We ran ωB97X-D3(BJ) on the gas-phase TiH3I···SiH4 adduct formed prior to ligand exchange to TiH4 and SiH3I (spin multiplicity 1) and found that its length of the Ti–I bond that is cleaved in the reaction is 2.55 Å, its titanium-iodine bond order from Mayer analysis for the bond that the reaction breaks is 1.12, its length of the Si–H bond that is cleaved in the reaction is 1.55 Å, its silicon-hydrogen bond order from Mayer analysis for the bond that the reaction breaks is 0.70, its Ti-H internuclear distance for the bond formed in going from reactants to products is 1.98 Å and its Mayer bond order (MBO) of the Ti–H bond created during the reaction is 0.25.